Computed values

With r2SCAN+SOC, we obtain for the (010) surface of Sr2ZnPBi (P21/m) (4.5 Å film) an E_vac − E_VBM of 4.0 eV.
With PBEsol, we obtain for a neutral Vac_O center (site 2 of 4) in WV2IrO8 (Imm2, orthorhombic) (36-site supercell, all Δμ = 0 relative to the elemental phases) (remark: doubtful) an energy of formation of 4.4 eV.
With PBEsol, we obtain for Ba4Au3 (C2/m, monoclinic) a Debye characteristic temperature from elastic data of 110.1 K.
With PBEsol, we obtain for the (110) surface of LaNi3Zn2 (Cmcm) (18.4 Å film) a surface formation energy of 1.4 J/m².
With HSE12, we obtain for Al substituting for Fe in MgFeC2O6 (R-3) (1 in 4) a mean density of states in a window of roughly ±0.4 eV centred on E_F of 0.078 states/eV per atom, a spin polarization near the Fermi level of -99.72 %, a total magnetic moment per cell of 11 μB and a largest atomic spin magnetic moment of 3.469 μB.
With PBEsol, we obtain for the Ti5MnRh4(110) surface (P4/mmm, tetragonal) (6.3 Å thick) a mean density of states in a window of roughly ±0.2 eV centred on E_F of 1.071 states/eV per atom and a largest atomic spin magnetic moment of 0.941 μB.
With HSE03, we obtain for Sc3AsS2 (C2/m, monoclinic) a mean density of states in a window of roughly ±0.4 eV centred on E_F of 0.382 states/eV per atom.
With PBEsol, we obtain for a (100)-oriented surface of bismuth selenide (Bi2Se3) (P21/m, monoclinic) (14.4 Å thick) an E_vac − E_VBM of 5.5 eV.
Calculations on a Ga_Si center in Ta2Ni2GeSi (Pmc21, orthorhombic) (1-in-4 replacement) with PET-OMat-S (machine-learned potential) yield a ΔE_sub of 1.2 eV.
Calculations on a neutral Cu_Sn center (next to 12 Cu, 1 Sc and 3 Sn) in ScCu8Sn3 (P3m1, trigonal) (36-site supercell, all Δμ = 0 relative to the elemental phases) with PET-MAD-S 1.6 (machine-learned potential) yield an energy of formation of -0.4 eV.
Calculations on Nb2Mo6CN7 (P3m1, trigonal) with PET-OMat-S (machine-learned potential) yield a VRH shear modulus G of 219.0 GPa, a Young's modulus (Voigt–Reuss–Hill average) of 541.2 GPa, an elastic modulus C11 of 581.7 GPa, an elastic modulus C12 of 208.7 GPa, an elastic modulus C13 of 186.2 GPa and an elastic modulus C33 of 763.2 GPa.
Calculations on a Na_Mg center (site 2 of 2) in MgBiO3 (R3, rhombohedral) (1-in-8 replacement) with HSE06 (remark: doubtful) yield a computed largest spacing between adjacent energy levels near the Fermi level of 1.093 eV.
With EAM (force field), we obtain for ZrTiPd (I4mm, tetragonal) (remark: doubtful: it relaxed to a cell whose proportions differ from the given one's by over 8%) a volume of 19 Å3/atom.
Calculations on an In_Nb center (site 1 of 2) in monoclinic Nb6C5 (1-in-18 replacement) with r2SCAN yield a mean density of states in a window of roughly ±0.4 eV centred on E_F of 0.316 states/eV per atom.
Calculations on Co4PtNi (Pmm2, orthorhombic) with MACE-MPA-0 (machine-learned potential) yield a bulk modulus K of 207 GPa.
With r2SCAN, we obtain for a neutral V_Te center (site 1 of 8) in Cd3Zn5Te8 (R3m, rhombohedral) (48-site supercell, all Δμ = 0 relative to the elemental phases) an energy of formation of 3.3 eV.
Calculations on the (100) surface of Cs2Rb2OAt2 (I4/mmm) (11.3 Å film) with LDA yield an E_vac − E_VBM of 3.1 eV.
Calculations on CoAsTe (P213, cubic) with HSE06 yield a volume of 18 Å3/atom.
Calculations on the UReB4(010) surface (Cmmm, orthorhombic) (4.6 Å thick) with PBEsol yield a mean density of states in a window of roughly ±0.2 eV centred on E_F of 0.769 states/eV per atom.
Calculations on the (110) surface of Hf5MnRh4 (P4/mmm) (4.5 Å film) with HSE06 (remark: doubtful: it includes the strain energy of another functional's geometry) yield a surface formation energy of 1.5 J/m².
With r2SCAN, we obtain for In4AlP2As3 (Cm, monoclinic) a cell parameter a of 7.268 Å, a lattice parameter b of 4.197 Å and a c-axis length of 17.35 Å.
With HISS+SOC, we obtain for ZnMo2O7 (P21, monoclinic) a computed largest spacing between adjacent energy levels near the Fermi level of 6.189 eV and a computed gap between the highest occupied and lowest unoccupied levels of 6.189 eV.
With r2SCAN+SOC, we obtain for HfTi5Nb2N8 (I4/mmm) a mean density of states in a window of roughly ±0.4 eV centred on E_F of 0.446 states/eV per atom.
Calculations on K2PtCl6-type rubidium hafnium chloride with TM (remark: doubtful: it includes the strain energy of another functional's geometry) yield a formation enthalpy of -2.1 eV per atom.
With HSE06, we obtain for the V2ZnN(10-10) surface (P63/mmc, hexagonal) (5.0 Å thick) a work function φ of 4.0 eV.
Calculations on a neutral Al-on-Zn antisite in LaZnAl (Pnma) (24-atom cell) with HSE06 yield a mean density of states in a window of roughly ±0.4 eV centred on E_F of 0.458 states/eV per atom.
Calculations on a Re_W center in WTi3C4 (I4/mmm, tetragonal) (1-in-4 replacement) with HSE06 yield a mean density of states in a window of roughly ±0.4 eV centred on E_F of 0.212 states/eV per atom.
With HSE06, we obtain for the (001) surface of BaTiO3 (P21/m) (12.6 Å film) a surface formation energy of 0.4 J/m².
Calculations on L12 YPd3 (Pm-3m) with r2SCAN yield a mean density of states in a window of roughly ±0.4 eV centred on E_F of 0.529 states/eV per atom.
Calculations on the HfTiCu(110) surface (P4/nmm, tetragonal) (10.8 Å thick) with r2SCAN yield an average nearest-neighbour interatomic distance of 2.624 Å, a film thickness (nucleus to nucleus) of 8.755 Å and a shortest interatomic distance of 2.513 Å.
Calculations on LiRhSe2 (P-3m1, trigonal) with AM05 yield a hole effective mass (harmonic mean over directions) of 0.926 m_e.
Calculations on the HfPdSi(10-10) surface (P-62m, hexagonal) (18.9 Å thick) with PBEsol yield a surface formation energy of 2.2 J/m².